Calculated properties

At the DFT-r2SCAN level, HoNi₂Al₅ (No. 71) shows an enthalpy of formation of -0.6 eV/atom. According to RPBE, Li₂CuGa₂(011̄5) surface (No. 166) has a non-dissociative CO adsorption energy with the RPBE functional of -0.32 eV. At the r2SCANh level, Nb₃Sb₂Te₅ (No. 221) shows a calculated smallest direct gap of 1.05 eV, a calculated band-gap energy (incl. SOC) of 0.96 eV, a volumetric mass density of 8.02 g/cc and an energy relative to competing phases of -8 meV per atom. At the DFT-r2SCAN level, Pr₃SbO₇ (No. 63) (remark: 4f moments left out) shows a net spin moment of 0.0 μB per atom. According to r2SCAN+rVV10, aluminum monosulfide (AlS) (No. 194) has a net spin moment of 0.0 μB per atom. According to r2SCAN+rVV10, Cs₂Pb₂Te₃ (No. 199) has a volume per atom of 54 Å³ per atom. At the DFT-r2SCAN level, W as a dilute alloying solute in iridium diboride (IrB₂) (No. 59) shows a ΔH_sol(W on Ir site) of -1.00 eV, an E_sol(W_Ir) at the solubility limit of 0.27 eV and a change in supercell volume on replacing one iridium atom with tungsten of 0.4 Å3. At the DFT-HSE06 level, Pb₈ZrTi₇O₂₄ (No. 221) shows a volume per atom of 12 Å³ per atom. At the DFT-HSE06 level, zinc-blende indium(III) phosphide (No. 216) (wavelength: 1550) shows a real part of the complex refractive index at 1550 nm from HSE06 bands of 2.94 and a Δn at 1550 nm (HSE06 bands) of 0.000. At the DFT-r2SCAN level, Mn₂Fe₃Ge(0001) surface (No. 194) shows a surface energy γ of 2.0 J m-2. At the r2SCAN+U level, BaMg₂(PO₄)₂ (No. 142) shows a volume per atom of 11 Å³ per atom. At the DFT-HSE06 level, tetragonal perovskite strontium stannate shows a calculated E_g of 3.5 eV. In the lab, SrSnO3 (Pnma) shows a band gap of 4.0 eV (approximate value). At the r2SCAN+rVV10 level, Cr₇(PO₄)₆ (No. 2) (remark: the magnetic order is undecided) shows a net spin moment of 0.1 μB per atom. At the DFT-r2SCAN level, Sc₈NiIn₂₃ (No. 123) shows an enthalpy of formation of -0.4 eV/atom. According to the study of adsorption in HSE06+D4 (starting from r2SCAN's structures), PrMnO₄(100) surface (No. 141) has a HSE06-D4 adsorption energy of OH of 1.985 eV. According to r2SCAN, against HSE06's band edges, Cuᵢ in ilmenite-type zinc metatitanate has a donor ionisation energy (E_C − E_D) of 0.77 eV and a distance of the deepest charge transition level from the closer band edge of 2.27 eV. According to r2SCAN+rVV10, Cd₄OS₃ (No. 31) has a volumetric mass density of 5.20 g/cc, an energy relative to competing phases of 43 meV per atom and a cohesive energy (E_coh) of 3.03 eV/atom. At the RPBE level, the (21-30) surface of RbMo3Te3 (P63/m) (remark: perhaps lowered by a distortion) shows a surface energy γ of 0.1 J m-2. According to G0W0 from r2SCAN, before the exciton, alpha-dibismuth trimolybdenum dodecaoxide has a calculated fundamental gap from G0W0 without electron–hole interaction of 4.18 eV. According to DFT-r2SCAN, Nb as a dilute alloying solute in Hf₃C₂N (No. 164) has a Nb solution enthalpy of -1.36 eV, a niobium solution energy E_sol at saturation of -0.07 eV and a Nb solute misfit volume ΔV of -2.5 Å3. According to DFT-HSE06, La₂ReO₅ (No. 87) has a volume per atom of 15 Å³ per atom. At the DFT-r2SCAN level, SrAg₂In₂(012) surface (No. 62) shows a surface energy γ of 0.8 J m-2. According to DFT-HSE06, Ba₂ZnP₂ (No. 72) has a calculated smallest direct gap of 1.43 eV and a calculated band-gap energy (incl. SOC) of 1.26 eV. At the DFT-r2SCAN level, WRh (No. 51) shows a shear modulus of 151 GPa and a modulus of elasticity in tension of 390 GPa. According to DFT-r2SCAN, Ta₅Ga₃N (No. 193) has a volume per atom of 15 Å³ per atom. According to DFT-HSE06, Ba₄Ti₃O₁₀ (No. 42) has a calculated smallest direct gap of 4.08 eV and a calculated band-gap energy (incl. SOC) of 3.84 eV. At the DFT-r2SCAN level, GdCdIn₂(221) surface (No. 63) shows an electron work function of 3.9 eV. According to DFT-r2SCAN, the (0001) surface of PdAs2O6 (P-31m) has a surface energy γ of 0.9 J m-2. According to DFT-HSE06, MgCd₂SeS₂ (No. 9) has a calculated E_g of 2.7 eV. According to r2SCANh, LuSc7Al24N32 (Cmm2) has a calculated E_g of 4.0 eV. According to DFT-r2SCAN, GdMnAl₄ (No. 63) has a calculated E_g of 0.0 eV. According to DFT-r2SCAN, GaAlN₂ (No. 156) has a flatness of the crystal's equilibrium form of 1, a percentage of total facet area from the dominant form in the equilibrium morphology of 41 %, a ⟨γ⟩_Wulff of 2.39 J m-2 and a nanoparticle formation energy (size 5 nm) of -0.922 eV/atom.